{"compound": "V5B2Si", "space_group": "Fmmm", "system": "O substituting for B, 1 in 8", "method": "r²SCAN", "cell length a [Å]": 8.201, "lattice parameter b [Å]": 8.097, "lattice constant c [Å]": 10.62, "mean distance between the dopant and the closest atom [Å]": 2.112, "lattice volume change on a per-atom basis [%]": -0.620}
{"compound": "CdHg5Te6", "space_group": "P1", "system": "Al substituting for Hg (site 2 of 5), 1 in 10", "method": "GGA-PBEsol", "cell length a [Å]": 4.499, "lattice parameter b [Å]": 7.582, "lattice constant c [Å]": 11.21, "average distance from the dopant site to its 4 nearest neighbors [Å]": 2.674, "lattice volume change on a per-atom basis [%]": -2.176}
{"compound": "Mo2S5Se3W2", "space_group": "P3m1, No. 156", "system": "antimony-for-selenium substitution (Sb(Se)) (site 2 of 3), 16.7% Sb", "method": "r2SCAN+D3(BJ)", "cell length a [Å]": 3.209, "lattice constant c [Å]": 25.59, "average distance from the dopant site to its 3 nearest neighbors [Å]": 2.855, "lattice volume change on a per-atom basis [%]": 0.920}
{"compound": "LiCuSn2", "space_group": "P-3m1", "method": "GGA-PBE", "cell length a [Å]": 4.236, "lattice constant c [Å]": 5.506, "theoretical density [g/cm³]": 5.975, "mean nearest-neighbor separation [Å]": 2.700, "shortest interatomic distance [Å]": 2.682}
{"compound": "BaSrTi2O6", "space_group": "P4mm", "system": "V substituting for Ti (6-fold site), 1 in 6", "method": "GGA-PBE", "cell length a [Å]": 3.967, "lattice constant c [Å]": 8.108, "average distance from the dopant site to its 6 nearest neighbors [Å]": 1.966, "lattice volume change on a per-atom basis [%]": -0.778}
{"compound": "AlCu2InO4", "space_group": "P-6m2, No. 187", "system": "nitrogen-for-oxygen substitution (N(O)) (site 4 of 4), 4.17% N", "method": "GGA-PBEsol", "cell length a [Å]": 3.075, "lattice constant c [Å]": 23.06, "average distance from the dopant site to its 4 nearest neighbors [Å]": 1.923, "lattice volume change on a per-atom basis [%]": 0.322}
{"compound": "Mg6O8SnZn", "space_group": "C2/m, No. 12", "method": "GGA-PBE", "cell length a [Å]": 10.78, "lattice parameter b [Å]": 6.231, "lattice constant c [Å]": 5.402, "cell angle beta (conventional cell) [deg]": 109.2}
{"compound": "orthorhombic yttrium monoaluminate", "method": "GGA-PBEsol", "cell length a [Å]": 5.335, "lattice parameter b [Å]": 7.369, "lattice constant c [Å]": 5.164, "theoretical density [g/cm³]": 5.362, "mean nearest-neighbor separation [Å]": 1.972, "shortest interatomic distance [Å]": 1.901, "lab value": "a = 3.68 Å (perovskite, cubic or pseudocubic cell, on the paper's own axes), density = 5.35 g/cm³ (orthorhombic, single crystal, undoped)"}
{"compound": "cubic perovskite potassium trifluoromagnesate", "system": "zinc-for-magnesium substitution (Zn(Mg)), 1 in 7", "method": "GGA-PBEsol", "cell length a [Å]": 3.995, "average distance from the dopant site to its 6 nearest neighbors [Å]": 2.031, "lattice volume change on a per-atom basis [%]": 0.787}
{"compound": "C15 Pt2Y", "method": "LDA", "cell length a [Å]": 7.550, "lab value": "a = 7.59 Å (C15)"}
{"compound": "ordered Sn0.2Si0.3Ge0.5", "space_group": "Cm, No. 8", "system": "aluminum-for-silicon substitution (Al(Si)) (site 1 of 2), 1 in 9", "method": "r²SCAN", "cell length a [Å]": 7.063, "lattice parameter b [Å]": 20.47, "lattice constant c [Å]": 4.072, "average distance from the dopant site to its 4 nearest neighbors [Å]": 2.469, "lattice volume change on a per-atom basis [%]": 0.716}
{"compound": "In2NP", "space_group": "R3m", "system": "S substituting for N, 1 in 7", "method": "r²SCAN", "cell length a [Å]": 3.915, "lattice constant c [Å]": 19.19, "average distance from the dopant site to its 4 nearest neighbors [Å]": 2.672, "lattice volume change on a per-atom basis [%]": 4.045}
{"compound": "N2WZr", "space_group": "P3, No. 143", "method": "GGA-PBEsol", "cell length a [Å]": 5.213, "lattice constant c [Å]": 5.839}
{"compound": "CoFe", "space_group": "P4/mmm, No. 123", "system": "under -3.6% of biaxial strain in the (001) plane", "method": "GGA-PBEsol", "cell length a [Å]": 2.698, "lattice constant c [Å]": 2.940}
{"compound": "CrF3", "space_group": "R-3c", "system": "Ti substituting for Cr, 1 in 8", "method": "r²SCAN", "cell length a [Å]": 4.934, "lattice constant c [Å]": 13.38, "average distance from the dopant site to its 6 nearest neighbors [Å]": 1.921, "lattice volume change on a per-atom basis [%]": 2.200}
{"compound": "MoP (molybdenum monophosphide)", "space_group": "P3m1, No. 156", "system": "tellurium-for-phosphorus substitution (Te(P)), 1 in 18", "method": "GGA-PBE", "cell length a [Å]": 3.268, "lattice constant c [Å]": 3.212, "average distance from the dopant site to its 6 nearest neighbors [Å]": 2.609, "lattice volume change on a per-atom basis [%]": 2.211}